sinoite (Si₂N₂O), N antisite on the O site paired with H at an interstitial site, charge -1, spin 1/2, about Cs symmetry, nucleus: O with 2 Si at 1.62 to 1.63 Å, 3.81 Å from the atom with the most spin, mean of 2 alike | PBEsol on HSE06 geometries (remark: this charge is never the stable one) | a_iso(¹⁷O): -16.6 MHz | ¹⁷O anisotropic HFCC A_aniso (A∥ = A_iso + 2A_aniso): -0.27 MHz | ¹⁷O nuclear quadrupole coupling e²Qq/h: -5.11 MHz | site spin magnetisation (Voronoi-cell integration): 0.005 electrons
the gas-phase dissociative ionization e⁻ + CHF2OCH3 → CHF2⁺ + OCH3 + 2 e⁻, parent molecule: difluoromethyl methyl ether | r²SCAN-D4//ωB97X-D3(BJ) | thermodynamic energy threshold E_thr at 0 K: 12.78 eV
wurtzite BeO (space group P63mc), F on O's site, charge +1 | PBEsol | on-site IFC of F (softest axis): 7.9 eV/Å² | on-site force constant of F along the intermediate principal axis: 8.1 eV/Å² | on-site IFC of F (stiffest axis): 8.1 eV/Å²
Al2Cl6 adsorbed on α-cristobalite SiO2(101) with 4.9 single silanols per nm², coverage 0.61 per nm², intact | RPBE-D3//r²SCAN+rVV10 (remark: the same calculation in r2SCAN+rVV10 missed its lab check; partly dissociated, with a bond stretched by over 18%; at best metastable, as a reacted form is lower in r2SCAN+rVV10) | ΔE_ads (negative means binding): -1.10 eV